compound; symmetry; method; remark; result; lab value
fluorite-type BaF2; -; RPBE; -; "highest Γ-point phonon frequency including LO-TO splitting 308 cm^-1; LO(Γ) frequency 308 cm^-1"; zone-centre LO phonon 319 cm⁻¹ (fluorite)
AlB2-type MgB2; P6/mmm; BEEF-vdW; the same as without the splitting, since it is a metal in BEEF-vdW; highest Γ-point phonon frequency including LO-TO splitting 681 cm^-1; -
huanzalaite (MgWO4); -; HSE06; -; highest Γ-point phonon frequency including LO-TO splitting 945 cm^-1; -
zinc blende AlAs; F-43m, No. 216; HSE06; -; "highest Γ-point phonon frequency including LO-TO splitting 402 cm^-1; LO(Γ) frequency 402 cm^-1"; zone-centre LO phonon 402 cm⁻¹ (zincblende)